With HSE, we obtain for CoZnSe2 (space group No. 115) (temperature: 300) (remark: without scattering by spins) a κ_ph at 300 K along the most thermally conductive direction, from the BTE at the HSE06 level of 20.93 W/m-K, an isotopically pure mean κ_L at 300 K (HSE06, BTE) of 21.80 W/m-K, a lattice thermal conductivity along the a axis at 300 K from the Boltzmann transport equation with HSE06 of 20.93 W/m-K, a BTE-calculated LTC along the b axis at 300 K using HSE06 of 20.93 W/m-K and a phonon thermal conductivity along c at 300 K from Boltzmann transport calculations with the HSE06 hybrid functional of 20.18 W/m-K.

With r2SCAN+U, we obtain for a (2 1 0)-oriented NiGeO3 surface (space group No. 61) an ionization potential of 7.02 eV.

Calculations on Mg2CdGa2Sb2Se3 (space group Imm2) with r²SCAN yield a compression modulus of 50 GPa.

With Boltzmann equation in the hybrid HSE06, we obtain for calcite-type VBO3 (temperature: 300) (remark: without scattering by spins) a directionally averaged HSE06 κ_L at 300 K of 33.8 W/m-K, a lattice thermal conductivity along the least conductive direction at 300 K (BTE, HSE06) of 32.16 W/m-K and a max/min LTC anisotropy at 300 K (DFT-HSE06 + BTE) of 1.07.

Calculations on MgAl3 (space group R-3m) with GGA-PBEsol yield a volume per atom of 17.6 A^3/atom.

Calculations on Ga2TlKTe3 (space group No. 12) with r²SCAN yield a r2SCAN electronic dielectric constant of 8.06.

Calculations on CuKGeS3 (space group No. 15) with HSE yield a calculated VBM–CBM gap of 1.21 eV.

Calculations on PdCuO2 (space group No. 47) (temperature: 300) with Boltzmann equation in PET-MAD, on a structure that the potential relaxed and DFT didn't yield an orientationally averaged κ_ph at T = 300 K from the BTE with MLIP force constants of 41.72 W/m-K, a MLIP-BTE lattice thermal conductivity κ_L in the best-conducting direction at 300 K of 58.60 W/m-K, a smallest eigenvalue of κ_lat (ML potential, phonon BTE, T = 300 K) of 31.79 W/m-K, an anisotropy factor κ_lat(max)/κ_lat(min) at T = 300 K from the BTE with MLIP force constants of 1.84, a Tr(κ_L)/3 of the isotope-pure crystal at 300 K from the phonon Boltzmann equation with an ML interatomic potential of 44.32 W/m-K and a mean ratio of phonon linewidth to phonon frequency at 300 K from the Boltzmann equation with MLIP force constants of 0.85 %.

With r2SCANh, we obtain for NbLiO2F2 (space group No. 7) a heat of formation of -3.10 eV per atom.

Calculations on Mo4Ta8LiN16 (space group No. 123) (substrate: MgO(001)) with r2SCAN+rVV10 yield a strain ε at the optimal simple lattice match with MgO(001) of 1.4 %, an in-plane strain for the best match to the MgO(001) substrate without symmetry breaking of 1.4 %, an epitaxial strain on MgO(001) (best simple symmetry-preserving lattice match) of 1.4 % and a smallest commensurate supercell area on MgO(001) with strain ≤ 2% of 35 Å².

Calculations on SnZr2PbSe6 (space group No. 148) with r²SCAN yield a maximum eigenvalue of the hole effective-mass tensor of 1.95 m₀, a separation ΔE between the top valence band and the next lower band at the hole band edge of 1.07 eV, a minimum energy spacing between the highest and second-highest valence bands near the band edge of 0.91 eV and a depth of the highest opposite-spin valence state below the valence band maximum of 0.00 eV.

Calculations on Re3MoB4 (space group No. 156) (wavelength: 633, thickness: 10) with r²SCAN yield a CIE 1976 colour parameter b* of 0.0, a chroma C* of 2, a flat-surface solar absorptance of 44 %, a visible light transmission (VLT) at 10 nm film thickness of 18 %, a bandwidth of hyperbolic dispersion of 0.00 eV and a reflectivity difference ΔR between polarisations at λ = 633 nm of 9 points.

Calculations on RhSbSe (space group No. 198) with r²SCAN yield a rigidity modulus of 75 GPa and an E-modulus of 187 GPa.

With r2SCAN+rVV10, we obtain for PtNb6As (space group No. 200) (remark: the magnetic order is undecided) a largest site-resolved magnetic moment of 0.16 μB, a volume magnetization μ_0M of 0.12 T, a magnitude of the spin polarization at the Fermi level of 11 % and a lowest energy among non-FM spin configurations, referenced to FM of 2 meV per magnetic atom.

Calculations on a (1 1 -1)-oriented SnPbZn12Nd4Ge4 surface (space group No. 6) with r²SCAN yield a surface energy γ of 0.96 J/m^2.

With GGA-PBEsol, we obtain for Co2Fe (space group No. 164) a ρ_ph(300 K) along the most conductive axis of 4.91 μΩ cm, an average transport spin polarization P (phonon scattering only) of 80 %, a magnitude of the mean phonon-limited current spin polarization of 80 % and a maximum current spin polarization in any direction (electron–phonon scattering only) of 88 %.